Simulation summary

With PBEsol on HSE06 geometries, we obtain for Pd on Si's site in 4H-SiC (P63mc) (4H polytype, charge +1, spin 1/2, on the hexagonal site of Si, about C3v symmetry, nucleus: C with 3 Si at 1.86 Å and 1 Pd at 2.09 Å, with the most spin) a ¹³C Fermi contact term a of 36.9 MHz, an anisotropic ¹³C HFC A_aniso (A∥ = A_iso + 2A_aniso) of 26.3 MHz and a Voronoi spin population of the atom of 0.284 electrons.
Calculations on the (O_C–Sn_C) defect complex in C (Fd-3m) (charge +1, spin 1/2, about Cs symmetry, nucleus: C with 4 C at 1.49 to 1.55 Å, 1.49 Å from the atom with the most spin, mean of 2 alike) with HSE06 hybrid DFT yield a ¹³C Fermi contact term a of -24.1 MHz, an anisotropic ¹³C HFC A_aniso (A∥ = A_iso + 2A_aniso) of 1.93 MHz, a Voronoi spin population of the atom of 0.004 electrons, a PAW-sphere s spin population of the atom of -0.004 electrons and an integrated p spin density inside the atomic PAW sphere of -0.011 electrons.